Computed values

crystal, space group, system, functional, remark, result
α-cristobalite SiO2(101) with 4.9 single silanols per nm², -, "etch step (*O)3Si(OH) + SF4(g) → (*O)3SiF + SF3(OH)(g) (SF4 replacing OH), 1.63 nm² cell", ωB97M-V//r²SCAN+rVV10 with a CCSD(T) cluster correction, r2SCAN+rVV10 missed its lab check on barriers, energy barrier from the adsorbed state 1.14 eV; transition-state energy relative to the separated reactants 0.69 eV; energy barrier of the back reaction from the adsorbed products 1.21 eV; largest cumulative energy rise from any state to a later one on the reaction and desorption pathway 1.14 eV
GaP, -, "La_Ga, neutral, defect concentration 1 × 10²⁰ cm⁻³", r²SCAN + T-matrix and Boltzmann transport, "this method missed its lab check; rough, as an atom is too loosely held to be harmonic", κ_lat at 300 K with boundary scattering (L = 20 nm) 5.96 W m-1 K-1; κ_lat at 300 K with boundary scattering (L = 100 nm) 11.9 W m-1 K-1; κ_lat at 300 K with boundary scattering (L = 1000 nm) 18.4 W m-1 K-1
OH-terminated amorphous InGaZnO4 (6.9 OH nm⁻²), -, "reaction O-H* + HfCl4 → O-HfCl3* + HCl at a full inhibitor layer of (dimethylamino)trimethylsilane (bound by SiMe3(NMe2) + H* → SiC3H9* + C2H7N; 3.4 per nm²), cell footprint 1.16 nm²", optB88-vdW//r²SCAN+rVV10, "not checked against measurements; a product has no bond to the surface, and might desorb; a surface atom is drawn up, over an unknown barrier; one patch of a glass that a learned potential made; the slab has a lower form", energy of the separated products relative to the separated reactants 0.78 eV
cubic diamond (C), -, "Se_C, neutral charge state", r²SCAN + T-matrix and Boltzmann transport, this method missed its lab check, κ_lat(300 K) at a defect concentration of 1×10¹⁷ cm⁻³ 2300 W m-1 K-1; lattice thermal conductivity (LTC) with 1 × 10^18 defects/cm^3 at T = 300 K 2040 W m-1 K-1; lattice thermal conductivity (LTC) with 1 × 10^19 defects/cm^3 at T = 300 K 1200 W m-1 K-1; lattice heat conductivity for 1 × 10²⁰ defects per cubic centimetre at 300 K 356 W m-1 K-1
wurtzite AlN co-doped with Mg on 8.33% of cation sites and O on 8.33% of anion sites, -, "stress-free, single Al44Mg4N44O4 special quasirandom structure, lowest-barrier path found without constraints for polarization reversal in 48 formula units", r²SCAN+rVV10, -, transition-state cell volume normalised by the number of cation sites 21.38 Å3; c/a ratio at the saddle point 1.611; calculated Eg (at the transition state) 4.11 eV
gas-phase electron-impact dissociative ionization e + VOBr2 → VBr2⁺ + O + 2e, -, -, r²SCAN-D4//ωB97X-D3(BJ), not checked against measurements, thermochemical threshold Eth(0 K) 14.80 eV
monoanion [Cu(CH2N5)(OH)]⁻ in water solution, -, "linear, singlet, ligand bound by 1 ring N; ligand, in any protonation state: 5-aminotetrazolate", ωB97M-V/SMD//B3LYP-D4 with no outer waters, -, highest occupied MO energy -8.600 eV; orbital energy of the possibly diffuse LUMO 0.926 eV; continuum solvation energy -264.2 kJ/mol; total dipole moment (COM origin) 6.94 D
N on O's site in a stack of amorphous Al2O3 between Pt(111) electrodes, -, "1.1 Å from the electrode's outer plane at interface 1, at a site bonded to 2 Al + 1 Pt, 9.9×10¹³ per cm²", r²SCAN, one site in one model; the defect moves or rebonds away from this site; includes a wider rearrangement of the stack; another form of the defect shifts it differently; only its sign was checked against measurements, shift in electron barrier height (positive if the EWF increases) 0.01 eV
In2O3 in the amorphous phase, -, "O atom (bonded to 4 In at 2.10 to 2.61 Å), quenched sample no. 4, free of defects", LAK on r²SCAN geometries, such values missed their lab check; a learned potential made the glass, ¹⁷O quadrupole coupling C_Q (eQV_zz/h) -3.28 MHz
"acetone adsorbed on Ru(0001), with a full layer of H in fcc hollows", -, "coverage 0.99 per nm², reacted: C3H7O (with H from the surface, on Ru)", rev-vdW-DF2, not checked against measurements; other products may be lower, reactive adsorption energy E_ads vs. gas-phase adsorbate (more negative = stronger binding) -0.82 eV
amorphous In-Ga-Zn oxide (In:Ga:Zn = 5:1:3), -, "O atom (bonded to 2 In and 1 Zn; 3.32 Å from the defect) at an O vacancy (charge +2; the missing O was bonded to 1 Ga and 2 Zn; nearest metals Zn at 2.4 Å, Ga at 2.5 Å, Zn at 2.7 Å, Zn at 3.0 Å and Zn at 3.4 Å)", HSE06 on r²SCAN geometries, such values missed their lab check; a learned potential made the glass; includes a lasting rearrangement of the glass, ¹⁷O quadrupole coupling C_Q (eQV_zz/h) 5.76 MHz
bare Cu(111), -, "Cl atom (bonded to Ta, and to Cu of the surface; one of 4 alike) of intact adsorbed TaCl5, coverage 1.14 per nm²", r²SCAN ΔSCF on r²SCAN+rVV10 geometries, "its lab check passed, but had no case like this", Cl 2p3/2 core-level binding energy relative to EF (calibrated against one experimental peak) 198.73 eV
monoclinic HfO2, No. 14, "Be_Hf, total magnetic moment 0 μB for q = 0 and 1 μB for q = -1, metastable configuration at q = -1", HISS, "it has rearranged away from the named sites; the same atoms are lower as another defect; a lower electronic state was found; one charge is never the lowest (negative U); the carrier changes its orbital on the way; one vibration describes it poorly; the host also self-traps holes; such barriers missed their lab check, and real ones can be far lower", "ΔEb for hole capture, q = -1 (classical, from potential energy curves along the configuration coordinate) 0.66 eV; activation barrier for capture of a hole at charge -1, Marcus model 0.18 eV"
Cu2O(100) with 5.6×10¹⁴ cm⁻² bridging OH (copper native oxide model), -, "reaction C6H6N* + H2 → aniline + H* at a full inhibitor layer of aniline (bound by aniline + OH* → C6H6N* + H2O; 4.2 per nm²), cell footprint 1.43 nm²", HSE06-D3(BJ)//r²SCAN+rVV10, r2SCAN+rVV10 missed its lab check on layers' densities and losses, "ΔE, separated reactants → adsorbed products 0.40 eV; energy of the separated products relative to the separated reactants 0.71 eV; ΔE_des (gaseous product) 0.31 eV"
pristine Mo(110), -, "surface Mo atom (bonded to 10 Mo, and to 2 Cl of the adsorbate; 0.1 Å above the adsorbate-free surface's top heavy atom) beside the adsorbed product of the step SiH2Cl* → SiH2* + Cl* (earlier: SiH2Cl2 dissociates at its bond to Cl), surface coverage 0.89 nm⁻²", PBEsol ΔSCF on r²SCAN+rVV10 geometries, "its lab check passed, but had no case like this; the product may have lower forms", Mo 3d5/2 core-level binding energy relative to EF (calibrated against one experimental peak) 227.83 eV; Mo 3d5/2 chemical shift referenced to the substrate's own Mo 3d5/2 line -0.06 eV
interstitial H in amorphous In-Zn oxide (In:Zn = 5:1), -, mean over samples, HSE06 (relaxed in HSE06), "a learned potential made the glass; not checked against measurements; the RPA puts such levels lower in energy; some of its traps are shallow in r2SCAN, and may ionise in a larger cell", "trap depth below EC of the (+1/-1) level, with the energetically preferred site taken for each charge -0.82 eV"
(2×1) reconstruction of clean Si(001), -, "band of the Si-P stretch of PH2 bonded to Si (mixed with the motion of the slab's own bonds; one mode per cell) at the reacting site after the step PH3(g) → PH2* + H* (at the two atoms of one dimer (bare Si and bare Si)), cell covering 2.4 square nanometres", GGA-PBEsol, not checked against measurements; the product may have lower forms, surface-normal component of the infrared intensity per cell 2.4 km/mol
SiI3N(C(CH3)(NCH(CH3)2))(CH(CH3)2) adsorbed on Si-terminated CoSi2(111), -, -, rev-vdW-DF2, "this method missed its lab check; a lower, chelated state may have been missed", "chemisorption or physisorption energy (negative if bound) -0.37 eV; E_form relative to CH4, NH3, SiH4, HI and H2 gases 3.72 eV"
ferroelectric LiNbO3, No. 161, "P_Li, chemical potentials referenced to the elemental phases", HSE, not checked against measurements, "formation energy with the Fermi level at midgap -0.46 eV; defect charge state q (EF at midgap) 4 e; defect formation energy ΔHD,q (q = +4, EF = EV) -10.92 eV; defect formation energy ΔHD,q (q = +2, EF = EV) -3.54 eV; defect formation energy ΔHD,q (q = +1, EF = EV) 0.90 eV; defect formation energy ΔHD,q (q = 0, EF = EV) 5.82 eV"
"bare, unpassivated (0001) surface of the α polymorph of Al2O3", -, "Cl atom (bonded to Al of the surface) of the adsorbed product of the step SiMe3Cl → SiMe3* + Cl*, surface coverage 0.73 nm⁻²", PBEsol ΔSCF on r²SCAN+rVV10 geometries, "its lab check passed, but had no case like this; the product may have lower forms", "Cl 2p3/2 BE (vs. E_vac of the adsorbate-free surface, one-point calibration to experiment) 203.11 eV"
Ga2O3 in the amorphous phase, -, "O atom (bonded to 3 Ga; 3.31 Å from the defect) at an O vacancy holding one H (charge +1; as H on metal; the missing O was bonded to 3 Ga; nearest metals Ga at 1.8 Å, Ga at 1.9 Å, Ga at 2.4 Å, Ga at 3.3 Å and Ga at 3.6 Å)", r²SCAN, such values missed their lab check; a learned potential made the glass, ¹⁷O quadrupole coupling C_Q (eQV_zz/h) 5.71 MHz; EFG tensor asymmetry 0.81
amorphous In-Ga-Zn-O (In:Ga:Zn = 2:2:1), -, "O atom (bonded to 2 In and 1 Ga; 2.49 Å from the defect) at interstitial H (charge -1; as H on metal; nearest metals In at 2.0 Å, Ga at 2.1 Å, In at 2.2 Å, Ga at 2.6 Å and Ga at 3.0 Å)", LAK on r²SCAN geometries, such values missed their lab check; a learned potential made the glass; usually not the lowest form at this charge, ¹⁷O quadrupole coupling C_Q (eQV_zz/h) -3.70 MHz
the reaction Mo(PF3)2* → Mo(PF3)* + PF3* on Si-terminated hexagonal MoSi2(10-11), -, -, RPBE//rev-vdW-DF2, this method puts whole depositions too far uphill, "energy change of the surface reaction, each species adsorbed on its own 0.53 eV"
Ag(C6H5N3)(H2O)3+ = Ag(C6H4N3)(H2O) + 2 H2O + H+ (aqueous), -, "ligand, in any protonation state: benzotriazole", DLPNO-CCSD(T)/CBS//B3LYP-D4 plus ωB97M-V/SMD solvation with no outer waters and a literature proton hydration energy, the same calculation in ωB97M-V/SMD missed its lab check; the method's mean absolute error on like measurements is 4.4 log units; a structure keeps a stray imaginary mode, acid dissociation exponent at 25 °C -1.0
"NH2/H-terminated AlN(10-10) (one NH2 on each surface Al, one H on each surface N)", -, "band of the bend of NH bonded to three Al (the higher in wavenumber of 2 such; 2 modes per cell) at the reacting site before the step N-H* + SiMe3(NMe2) → N-SiMe3* + HNMe2, cell covering 0.9 square nanometres", rev-vdW-DF2, -, intensity-weighted mean harmonic frequency 977 cm-1
bare TiN(100) surface, -, "reaction [CH3O]* + Ru(tmm)(CO)3 → [CH3O]Ru(tmm)(CO)2* + CO (Ru(tmm)(CO)3 = tricarbonyl(trimethylenemethane)ruthenium) at a full inhibitor layer of trimethoxy(propyl)silane (bound by Si(nPr)(OMe)3 → SiC5H13O2* + CH3O*; 1.7 per nm²), less one molecule per cell,, cell footprint 1.78 nm²", r²SCAN+rVV10, not checked against measurements, "ΔE, separated reactants → adsorbed products 0.04 eV; energy of the separated products relative to the separated reactants 0.41 eV"
transition state for formation of W(SiH3)Br4 and HBr from WBr5 and SiH4 by homogeneous vapor-phase silylation, -, reaction path with spin multiplicity 2, ωB97X-D3(BJ), a structure keeps a stray imaginary mode, length of the W-Br bond being cleaved 3.03 Å; bond order (Mayer) of the W–Br bond undergoing cleavage 0.34; length of the H-Si bond being cleaved 2.07 Å; bond order (Mayer) of the H–Si bond undergoing cleavage 0.08; forming W–Si bond length 2.62 Å; Mayer bond order of the incipient W···Si bond 0.86
a-Si3N4 surface bearing 4.3 NH2 groups and 4.3 NH groups per nm², -, "reaction [C2H3O2]* + RuCp2 → C5H5* + [C2H3O2]Ru(C5H5) (RuCp2 = bis(cyclopentadienyl)ruthenium) at a full inhibitor layer of acetic acid (bound by AcOH + NH2* → C2H3O2* + NH3; 4.3 per nm²), less one molecule per cell,, supercell area 1.16 nm², p_gas = 10 Pa", transition-state theory on ωB97M-V//r²SCAN+rVV10, "not checked against measurements; from a constrained structure, not a true saddle; its edge-sharing tetrahedra may be unusually reactive; one patch of a glass that a learned potential made; the slab has a lower form; with estimated vibrations", log10 of the rate constant from the adsorbed state in s⁻¹ at 250 °C -36.4
Ga, Cmcm, "r2SCAN structure, axes a < c < b", GGA-PBEsol, the lattice has imaginary phonons at 295 K in one or more functionals, "resistivity–mean free path product for transport along a, constant-λ approximation 7.61 ×10⁻¹⁶ Ω m²; resistivity–mean free path product for transport along b, constant-λ approximation 7.74 ×10⁻¹⁶ Ω m²; product of bulk resistivity and electron mean free path for current along c, with constant mean free path 5.54 ×10⁻¹⁶ Ω m²; resistivity times electron mean free path (same λ for all states, from the directional mean of the conductivity) 6.80 ×10⁻¹⁶ Ω m²"
amorphous In-Ga-Zn oxide (In:Ga:Zn = 2:3:1), -, "O atom (bonded to 1 In, 1 Ga and 1 Zn; 2.82 Å from the defect) at interstitial H (charge -1; as H on metal; nearest metals Ga at 1.6 Å, In at 2.2 Å, Ga at 3.0 Å, Zn at 3.0 Å and Ga at 3.3 Å)", LAK on r²SCAN geometries, such values missed their lab check; a learned potential made the glass; usually not the lowest form at this charge; includes a lasting rearrangement of the glass, ¹⁷O quadrupole coupling C_Q (eQV_zz/h) 4.86 MHz
gaseous Ta(NtBu)Br⁺, -, "doublet, cation of: bromo(tert-butylimido)tantalum", ωB97X-D3(BJ), -, distance between Ta and N 1.711 Å; distance between Ta and Br 2.361 Å; ∠Br–Ta–N 105 degrees
*Al(C2H5)Cl → *Al(C2H5) + *Cl on the Al/Ni-terminated NiAl(110) facet, -, -, optB88-vdW//rev-vdW-DF2, the same calculation in rev-vdW-DF2 missed its lab check; no saddle was found on the path; the top lies below the separated reactants or products, E_max(proposed path) − E(adsorbed reactant) 0.48 eV